Calculated properties

Task: estimate the r²SCAN+D4 result for CI2Y2 (P-3m1).
Answer: total magnetic moment per atom 0.00 μB per atom

Task: estimate the r²SCAN+rVV10 result for BaI4 (P21/c).
Answer: total magnetic moment per atom 0.00 μB per atom

Q: What does rev-vdW-DF2 give for Lu2ZrO4I2 (I4/mmm)?
A: The total magnetic moment per atom is 0.00 μB per atom.

Task: estimate the r²SCAN result for breyite (CaSiO3) (P-1).
Answer: total magnetic moment per atom 0.00 μB per atom